According to DFT-HSE06, a (110)-oriented film of PtCuAl (≈8 Å thick, Cu → Ag substitution at the outermost Cu sites) has an electronic density of states near the Fermi level (within about 0.2 eV) of 0.310 states/eV per atom.

At the DFT-r2SCAN level, the (100) surface of Zr5Ru (C2/m) (20.5 Å film) shows an electronic density of states near the Fermi level (within about 0.2 eV) of 1.162 states/eV per atom.

At the WC level, In2Ge (Fm-3m) (remark: doubtful) shows an electronic density of states near the Fermi level (within about 0.2 eV) of 0.231 states/eV per atom.

According to DFT-HSE06, a (1 0 0)-oriented surface of CrB-type YGe (Cmcm) (thickness t = 10.6 Å) has an electronic density of states near the Fermi level (within about 0.2 eV) of 0.523 states/eV per atom.

At the DFT-PBEsol level, a (11-20)-oriented surface of BaRh2Sb (R-3m) (thickness t = 9.0 Å) shows an electronic density of states near the Fermi level (within about 0.2 eV) of 0.535 states/eV per atom.

According to r2SCAN+SOC, a (0 1 0)-oriented surface of CuInGa3 (P21/m) (thickness t = 5.8 Å) has an electronic density of states near the Fermi level (within about 0.2 eV) of 0.364 states/eV per atom.

According to DFT-PBEsol, MoCoNi2Si5 (Imm2) has an electronic density of states near the Fermi level (within about 0.2 eV) of 0.546 states/eV per atom, a Hill-averaged shear modulus GH of 68.91 GPa, a Hill Young's modulus EH of 183.8 GPa, a Poisson's ratio (Hill) of 0.334, an isotropic aggregate VP of 6.932 km/s and a transverse acoustic velocity vT in polycrystalline form of 3.463 km/s.

According to HISS+SOC, a (010)-oriented film of Zr3Pt3ZnAl2 (film thickness ca. 12 Å, Miller–Bravais indices {10-10} in the hexagonal parent, Ni substitution at the outermost Pt positions) has an electronic density of states near the Fermi level (within about 0.2 eV) of 0.444 states/eV per atom.

At the BLYP level, GeSi5C2 (P3m1) shows an electronic density of states near the Fermi level (within about 0.2 eV) of 0.188 states/eV per atom.

At the r2SCAN+SOC level, a (0 1 0)-oriented surface of LaIrAl (Pnma) (thickness t = 6.4 Å) shows an electronic density of states near the Fermi level (within about 0.2 eV) of 0.540 states/eV per atom.

According to DFT-HSE06, the (001) surface of TaRh (P4/nmm) (6.0 Å film) (remark: doubtful) has an electronic density of states near the Fermi level (within about 0.2 eV) of 0.680 states/eV per atom.

At the DFT-HSE06 level, the (100) surface of Au2SnBi (Pmmn) (6.6 Å film) shows an electronic density of states near the Fermi level (within about 0.2 eV) of 0.457 states/eV per atom.

At the DFT-r2SCAN level, the (010) surface of Mg2Pt3Al (Cmmm) (12.3 Å film) shows an electronic density of states near the Fermi level (within about 0.2 eV) of 0.349 states/eV per atom.

According to DFT-PBEsol, a (1 1 0)-oriented surface of Sc4ZrAg5 (P4/mmm) (thickness t = 9.5 Å) has an electronic density of states near the Fermi level (within about 0.2 eV) of 1.052 states/eV per atom.

At the DFT-r2SCAN level, the (100) surface of MgMnCu2S4 (I-42m) (5.3 Å film) shows an electronic density of states near the Fermi level (within about 0.2 eV) of 0.306 states/eV per atom, a spin polarization ratio near the Fermi energy of 99.96 % and a largest local spin magnetic moment μ_spin of 3.483 μ_B.

According to DFT-r2SCAN, a (1 1 0)-oriented surface of Ti3RhZn2 (P4mm) (thickness t = 8.8 Å) has an electronic density of states near the Fermi level (within about 0.2 eV) of 0.925 states/eV per atom.

At the DFT-PBEsol level, a (10-11)-oriented film of AuAg4 (~10 Å thick ({733} of the parent cubic lattice), outermost Ag replaced by Cu) shows an electronic density of states near the Fermi level (within about 0.2 eV) of 0.257 states/eV per atom.

According to BLYP, a (10-10)-oriented surface of Li2BaMg2Si2 (R-3m) (thickness t = 5.2 Å) has an electronic density of states near the Fermi level (within about 0.2 eV) of 0.352 states/eV per atom.

According to BEEF-vdW, a (11-20) film of PdAuCuSn2 (about 9 Å thick (on the ordered crystal's own axes), with In for the outermost Sn) has an electronic density of states near the Fermi level (within about 0.2 eV) of 0.409 states/eV per atom.

At the DFT-HSE06 level, a (1 0 0)-oriented surface of Rh4InSn6 (I-42m) (thickness t = 10.3 Å) shows an electronic density of states near the Fermi level (within about 0.2 eV) of 0.295 states/eV per atom.

At the HSE03 level, a (100)-oriented film of W2Pt4Ni3 (roughly 8 angstroms thick, using the ordered phase's crystallographic axes, outermost nickel atoms replaced by cobalt) shows an electronic density of states near the Fermi level (within about 0.2 eV) of 0.444 states/eV per atom, a spin polarization ratio near the Fermi energy of -13.07 % and a largest local spin magnetic moment μ_spin of 2.123 μ_B.

At the HSE12s level, a (0 0 1)-oriented surface of LaNiCu2 (P-1) (thickness t = 18.0 Å) shows an electronic density of states near the Fermi level (within about 0.2 eV) of 0.495 states/eV per atom.

At the HISS level, a (10-10) film of MgPdGa (about 8 Å thick (on the ordered crystal's own axes), with Al for the outermost Ga) shows an electronic density of states near the Fermi level (within about 0.2 eV) of 0.315 states/eV per atom.

According to DFT (LDA), the (100) surface of La2SnSe5 (Pbam) (12.1 Å film) has an electronic density of states near the Fermi level (within about 0.2 eV) of 0.128 states/eV per atom.

At the r2SCAN+rVV10 level, a (0 1 0)-oriented surface of W3Mo2 (Fmmm) (thickness t = 8.9 Å) (remark: doubtful) shows an electronic density of states near the Fermi level (within about 0.2 eV) of 0.781 states/eV per atom.

According to r2SCAN+rVV10, a (1 1 0)-oriented surface of Ta5Fe (P4/mmm) (thickness t = 9.0 Å) has an electronic density of states near the Fermi level (within about 0.2 eV) of 0.938 states/eV per atom, a spin polarization ratio near the Fermi energy of -4.13 % and a largest local spin magnetic moment μ_spin of 2.159 μ_B.

At the DFT-r2SCAN level, the (100) surface of V7Cr (I4/mmm) (4.2 Å film) shows an electronic density of states near the Fermi level (within about 0.2 eV) of 1.525 states/eV per atom.

According to BEEF-vdW, Ta5Rh4Pt (P4/mmm) has an electronic density of states near the Fermi level (within about 0.2 eV) of 0.738 states/eV per atom.

According to DFT-r2SCAN, a (10-10)-oriented surface of La3Pt2NiSn3 (P-62m) (thickness t = 6.6 Å) has an electronic density of states near the Fermi level (within about 0.2 eV) of 0.746 states/eV per atom.

According to r2SCAN+rVV10, Rh4CoNi5 (C2/m) has an electronic density of states near the Fermi level (within about 0.2 eV) of 0.899 states/eV per atom, a spin polarization ratio near the Fermi energy of -50.50 % and a largest local spin magnetic moment μ_spin of 2.195 μ_B.

At the DFT (LDA) level, a freestanding sheet of Ta2Te2Se (C2/m) (1L nanosheet) shows an electronic density of states near the Fermi level (within about 0.2 eV) of 0.481 states/eV per atom.

According to r2SCAN+D3(BJ), NbS2 (R3m) has an electronic density of states near the Fermi level (within about 0.2 eV) of 0.646 states/eV per atom.